{"formula": "L21 Ru2VSi", "xc": "vdW-DF-cx", "lattice constant a [Å]": 5.884}
{"formula": "chalcopyrite cadmium silicon arsenide", "xc": "vdW-DF-cx", "energy of formation [eV/atom]": -0.09, "observed": "formation enthalpy -74.5 kJ/mol"}